compound, space group, case, theory, remark, result
NH3 on (CH3)3CN/Mo(110) at a precoverage of 2.9 (CH3)3CN/nm², -, cell cross-section 1.75 nm^2, rev-vdW-DF2, this method missed its lab check on clean surfaces, "surface binding energy of the adsorbate, Eb (negative if bound) -0.81 eV"
"indium gallium oxide (amorphous, 3 In per 1 Ga)", -, "In atom (bonded to 6 O; 3.86 Å from the defect) at interstitial H (charge -1; as a hydroxyl; nearest metals In at 2.6 Å, In at 2.7 Å, In at 2.8 Å, In at 2.9 Å and In at 3.1 Å)", r²SCAN, "such values missed their lab check, which had only other elements; a learned potential made the glass; it may ionize in a larger cell; metals trap two of the electrons, and in HSE06 such forms are almost never as stable as charge +1", ¹¹⁵In NQCC (C_Q) 216 MHz; EFG tensor asymmetry 0.14
LuMo6Se8, R-3, structure optimized with r2SCAN, r²SCAN, -, average Fermi velocity 1.64 ×10⁵ m/s
bare C54-TiSi2(001), -, "reaction MoCl5 → MoCl4* + Cl* at a full inhibitor layer of butanal (bound by butanal → C4H7O* + H*; 3.8 per nm²), less one molecule per cell,, 1.57 nm² cell", rev-vdW-DF2//r²SCAN+rVV10, "not checked against measurements; an unconfirmed saddle; other bonds change too; the inhibitors move aside, over an unknown barrier; the slab has a lower form", "ETS − E(separated reactants) -3.16 eV; ΔETS, inhibited minus uninhibited surface, each at its best site 3.64 eV"
a-SiO2/a-InGaZnO4 stack, -, "O atom (bonded to 1 H at 0.98 Å, 1 Ga at 1.86 Å and 1 In at 2.10 Å; bonded to the added H; 1.3 Å into the amorphous InGaZnO4 from the interface) at an O vacancy with added 2 H (charge +4; 0.8 Å into the amorphous SiO2 from the interface) in a stack", r²SCAN ΔSCF on HSE06 geometries, atoms' shifts narrowly missed their lab check; one small model of the interface; includes a wider rearrangement of the stack; the passivant doesn't stay bonded at the defect, O 1s XPS peak shift toward higher binding energy from the average position inside the amorphous InGaZnO4 before the defect is introduced 2.50 eV
gas-phase reaction AsF3 + H2O → AsF2(OH) + HF, -, -, transition-state theory on PBE0-D3(BJ), not checked against measurements; the barrier from the reactants' complex may be much higher, log10 of the rate per molecule in s⁻¹ at a co-reactant partial pressure of 100 Pa and 200 °C -4.9; log10 of the rate per molecule in s⁻¹ at a co-reactant partial pressure of 100 Pa and 300 °C -3.5; log10 of the rate per molecule in s⁻¹ at a co-reactant partial pressure of 100 Pa and 400 °C -2.6
amorphous In-Ga-Zn-O (In:Ga:Zn = 1:1:4), -, "Zn atom (bonded to 4 O; 2.61 Å from the defect) at an O vacancy (charge +2; the missing O was bonded to 2 Ga and 1 Zn; nearest metals Zn at 2.6 Å, Ga at 3.0 Å, Zn at 3.1 Å, Ga at 3.1 Å and In at 3.1 Å)", r²SCAN, "not checked against measurements; a learned potential made the glass; includes a lasting rearrangement of the glass; without the cell's charged background, about 0.2 eV higher per unit of positive charge; with the core hole its sign may differ", initial-state Zn 1s core-level shift (CLS) from the mean Zn binding energy in the defect-free film 0.09 eV; initial-state Zn 1s core-level binding energy shift relative to the same atom in the defect-free structure -0.04 eV
formation of Al(N(CH3)2)3Br* and TiBr3* from Al(N(CH3)2)3* and TiBr4* on the Al termination of Al3Ti(110), -, -, optB88-vdW//rev-vdW-DF2, the same calculation in rev-vdW-DF2 missed its lab check; the program warned about an electronic state, activation energy relative to the separately adsorbed reactants 1.03 eV
amorphous Ga2O3 (a-Ga2O3), -, "Ga atom (bonded to 6 O; 3.77 Å from the defect) at interstitial H (charge -1; as H on metal; nearest metals Ga at 1.6 Å, Ga at 2.1 Å, Ga at 2.8 Å, Ga at 2.8 Å and Ga at 3.5 Å)", r²SCAN, "such values missed their lab check; a learned potential made the glass; usually not the lowest form at this charge; the sign means little, as η is near 1", ⁷¹Ga quadrupole coupling C_Q (eQV_zz/h) -18.1 MHz; EFG tensor asymmetry 0.97
4H-SiC, P63mc, "B-O pair (B_C–O_i), 4H polytype, charge 0, spin 1/2, on the hexagonal site of C, about Cs symmetry, nucleus: Si with 4 C at 1.88 to 1.89 Å, 4.66 Å from the atom with the most spin", DD-PBE0 on HSE06 geometries, this charge is never the stable one, Voronoi atomic spin population ρ 0.029 electrons
non-crystalline HfO2 with 6.7 surface OH groups per square nanometer, -, "reaction [CH3O3S]* + Hf(NMe2)4 → NMe2* + [CH3O3S]Hf(NMe2)3* (Hf(NMe2)4 = tetrakis(dimethylamido)hafnium) at a full inhibitor layer of methanesulfonic acid (bound by MeSO3H + OH* → CH3SO3* + H2O; 4.2 per nm²), less one molecule per cell,, cell footprint 1.19 nm², gas pressure set to 10 Pa", transition-state theory on optB88-vdW//r²SCAN+rVV10, "not checked against measurements; from a constrained structure, not a true saddle; in the adsorbed product the ligand only bridges to the surface; one patch of a glass that a learned potential made; the product can fall back, so it assumes a further step that takes 1 s; the reference layer relaxed to a lower form; with estimated vibrations", "log10 of the net turnover frequency in s⁻¹ at 150 °C, neglecting competing reactions -13.7; log10 of the net turnover frequency in s⁻¹ at 250 °C, neglecting competing reactions -15.0; log10 of the net turnover frequency in s⁻¹ at 350 °C, neglecting competing reactions -16.0"
amorphous Al2O3 between W(110) electrodes, -, Al atom (bonded to 5 O at 1.79 to 1.99 Å; 3.9 Å into the amorphous Al2O3 from the electrode's outer plane) in a stack, PBEsol ΔSCF on r²SCAN geometries, "atoms' shifts narrowly missed their lab check; one small model of the interface; the stack has a lower, rebuilt form; the oxide's binding energies are probably too high", "aluminum 2p photoelectron binding energy Eb below the Fermi level, calibrated to one experimental reference line 75.11 eV"
gas-phase reaction SbPh3 → SbPh2 + Ph, -, -, r²SCAN-D4//PBE0-D3(BJ), not checked against measurements, bond dissociation energy at 298 K (as an enthalpy) 259.9 kJ mol⁻¹
bare Ru(0001), -, "H2O adsorbed on a full inhibitor layer of ethanol (bound by EtOH → C2H5O* + ½ H2; 5.7 per nm²), 1.57 nm² cell", transition-state theory on optB88-vdW//r²SCAN+rVV10, r2SCAN+rVV10 missed its lab check on layers' densities and losses; includes a rearrangement of the surface, Arrhenius activation energy of molecular desorption at 250 °C 0.41 eV; log10 of the first-order rate constant for molecular desorption in s⁻¹ at 150 °C 12.0; log10 of the first-order rate constant for molecular desorption in s⁻¹ at 250 °C 12.9
"AlN (wurtzite), La content 8.33% of cation sites", -, "film orientation (0001), biaxial strain -3%, one Al44La4N48 SQS, switching path: uniform, via layered hexagonal", r²SCAN, not checked against measurements, "energy of the switched state relative to the initial state, with the dopant sites unchanged 0.3 meV per formula unit; half the switched polarization along c 141.3 μC cm⁻²"
gaseous RuO2Br, -, name: bromodioxoruthenium, ωB97M-V//ωB97X-D3(BJ), a ground state's spin is unsure, energy change of the cation on relaxation from the neutral geometry -0.01 eV